* Ca2Pd4AlGe3 in P-4m2, No. 115, point defect In_Al, on 1 of 4 sublattice sites: hybrid DFT (HSE06) substitution energy 0.51 eV
* Pt2CuAl in P4/mmm, No. 123, point defect In_Cu, on 1 of 8 sublattice sites: DFT (r2SCAN) substitution energy 0.29 eV
* Cu2Al3 in P-3m1, No. 164, point defect Nb_Al (11-fold site), on 1 of 18 sublattice sites: optB86b-vdW (remark: doubtful: it includes the strain energy of another functional's geometry) substitution energy 0.82 eV
* Mo2RuAl5 in P4/mmm, No. 123, point defect Ag_Ru, on 1 of 4 sublattice sites: DFT (r2SCAN) substitution energy 0.42 eV
* SrMg2H6 in P-31m, No. 162, point defect Ca_Mg, on 1 of 6 sublattice sites: DFT-PBEsol substitution energy -0.31 eV
* Zr4AuC2As in P-6m2, No. 187, point defect Hf_Zr (site 2 of 2), on 1 of 16 sublattice sites: DFT (r2SCAN) substitution energy 0.03 eV
* Fe4Al3B2 in P4/mmm, No. 123, point defect Zn_Al (next to 2 Al, 4 B and 8 Fe), on 1 of 12 sublattice sites: DFT (r2SCAN) substitution energy 1.65 eV
* ordered ScSe0.25S0.75 in Cmmm, No. 65, point defect Cl_S (site 1 of 2), on 1 of 12 sublattice sites: r2SCAN+SOC (remark: doubtful: it includes the strain energy of another functional's geometry) substitution energy 2.09 eV
* Pt5S8Se2 in P-3m1, Sb substituting for Se, 1 in 6: DFT (r2SCAN) (remark: doubtful: it includes the strain energy of another functional's geometry) substitution energy 1.12 eV
* PdAu3Ag5Sn3 in P3m1, In substituting for Pd, 1 in 4: r2SCAN+SOC (remark: doubtful: it includes the strain energy of another functional's geometry) substitution energy 0.30 eV
* CaAs2 in Pnma, No. 62, point defect Te_As (7-fold site), on 1 of 16 sublattice sites: PET-OMat-S (machine-learned potential) substitution energy 0.32 eV
* ordered Mg0.625Zn0.375 in C2/m, No. 12, point defect Ga_Zn (next to 8 Mg and 4 Zn), on 1 of 12 sublattice sites: MACE-MPA-0 (machine-learned potential) substitution energy -0.12 eV
* TaZn3 in P4/mmm, Cu substituting for Zn (next to 4 Ta and 8 Zn), 1 in 24: DFT-PBEsol substitution energy -0.25 eV
* CaNi3O4 in Pm-3n, No. 223, point defect S_O, on 1 of 16 sublattice sites: MS-B86bl (remark: doubtful: it includes the strain energy of another functional's geometry) substitution energy 2.75 eV
* SC16 gallium arsenide, point defect P_As, on 1 of 16 sublattice sites: hybrid DFT (HSE06) (remark: doubtful: it includes the strain energy of another functional's geometry) substitution energy 0.00 eV
* CaPd6As4 in P-6m2, Zn substituting for As (9-fold site), 1 in 12: DFT (r2SCAN) substitution energy -0.69 eV
* eta-Fe5Si3, point defect Mo_Fe (15-fold site), on 1 of 20 sublattice sites: DFT (r2SCAN) (remark: doubtful: the cells may differ in a second way, such as a distortion that only some of them made, so their differences needn't come from the stated change) substitution energy -0.18 eV
* Pd5Se4 in P21/c, No. 14, point defect P_Se (site 1 of 2), on 1 of 16 sublattice sites: hybrid DFT (HSE06) (remark: doubtful: it includes the strain energy of another functional's geometry) substitution energy 0.28 eV
* MgBe2Zn2S5 in R3m, No. 160, point defect Ga_Zn (site 2 of 2), on 1 of 6 sublattice sites: DFT (r2SCAN) substitution energy 2.07 eV
* ordered LiSn0.5Ge0.5S2 in Cm, No. 8, point defect Bi_Sn, on 1 of 4 sublattice sites: DFT (r2SCAN) substitution energy 1.30 eV
* RuPt9Pd2 in P4/mmm, No. 123, point defect Cu_Pt (site 1 of 4), on 1 of 18 sublattice sites: DFT-PBEsol substitution energy -0.05 eV
* HfRuRhIn in F-43m, No. 216, point defect Ga_In, on 1 of 8 sublattice sites: DFT-PBEsol substitution energy -0.54 eV
* Pt6AuGa in P4/mmm, No. 123, point defect Ag_Au, on 1 of 4 sublattice sites: PET-OMAD-S (machine-learned potential) substitution energy -0.04 eV
* MgY2Rh3 in P-3m1, No. 164, point defect Pd_Rh (next to 4 Mg and 4 Y), on 1 of 18 sublattice sites: MACE-MPA-0 (machine-learned potential) substitution energy -0.23 eV
* Sn4Si4C5Ge3 in P1, Fe substituting for Si (site 2 of 4), 1 in 8: DFT-PBEsol substitution energy 0.70 eV
* Y8CN3 in R-3m, No. 166, point defect Ta_Y (next to 3 N), on 1 of 32 sublattice sites: AM05 (remark: doubtful: it includes the strain energy of another functional's geometry) substitution energy 1.41 eV
* ScNi2B in P3212, Pt substituting for Ni, 1 in 18: MACE-MPA-0+D3(BJ) (machine-learned potential) substitution energy -0.77 eV
* Mg5GaSn in P4/mmm, No. 123, point defect In_Ga, on 1 of 8 sublattice sites: DFT (LDA) (remark: doubtful: it includes the strain energy of another functional's geometry) substitution energy 0.33 eV
* NiHfP2 in P4/nmm, No. 129, point defect Au_Ni, on 1 of 8 sublattice sites: MS1 (remark: doubtful: it includes the strain energy of another functional's geometry) substitution energy 2.08 eV
* Y3Pt2Ni in P21/m, No. 11, point defect Sr_Y (next to 1 Ni and 6 Pt), on 1 of 12 sublattice sites: DFT-PBEsol substitution energy 1.31 eV
* A15 V3Ge, point defect As_V, on 1 of 24 sublattice sites: DFT (r2SCAN) substitution energy 0.39 eV
* HfW2 in P63/mmc, No. 194, point defect Re_W (6-fold site), on 1 of 24 sublattice sites: DFT-PBEsol substitution energy -0.55 eV